First-principles data

PuMg2 (Fd-3m) | r2SCAN (remark: doubtful) | lowest optical phonon at the zone centre (negative if imaginary): 41.18 cm⁻¹
C10H16N4O4 (P21/c), P = 2 GPa | HSE06+D3(BJ) | lowest optical phonon at the zone centre (negative if imaginary): 24.44 cm⁻¹
Zr3VC3N (R3m) | PBEsol | lowest optical phonon at the zone centre (negative if imaginary): 127.4 cm⁻¹
Cd4Sn2S3Se3 (Cm) | MACE-MPA-0 (machine-learned potential) | lowest optical phonon at the zone centre (negative if imaginary): -48.38 cm⁻¹
FeCoAl2 (P4/mmm) | r2SCAN (remark: doubtful: it relaxed to a cell whose proportions differ from the given one's by over 8%) | lowest optical phonon at the zone centre (negative if imaginary): 190.3 cm⁻¹
parawollastonite-type CdSiO3, -1% [010] uniaxial strain | r2SCAN | lowest optical phonon at the zone centre (negative if imaginary): 39.94 cm⁻¹
Ti3Co2Cu2Al (Pmm2) | PET-OMat-S (machine-learned potential) | lowest optical phonon at the zone centre (negative if imaginary): 28.37 cm⁻¹
PdAuIn4 (P4/mmm) | PBEsol | lowest optical phonon at the zone centre (negative if imaginary): 66.52 cm⁻¹